First-principles data

Within GGA-PBEsol, CuCrS2(11-20) [R3m, rhombohedral] (6.9 Å film) is found to have a largest atomic spin magnetic moment of 2.673 μ_B. Within optB88-vdW, TiBiRu2O6 [R3, rhombohedral] is found to have a largest atomic spin magnetic moment of 0.503 μ_B. A neutral N vacancy (site 4 of 4) in Ge3Si3N8 [C2] (28-atom cell) was studied in TPSS, where its largest atomic spin magnetic moment equals 0.184 μ_B. MnS [R-3m, rhombohedral] was studied in GGA-PBEsol, where its largest atomic spin magnetic moment equals 4.038 μ_B. In experiments on MnS (α, Fm-3m), the ordered moment is 5 μB (for Mn, 4.2 K).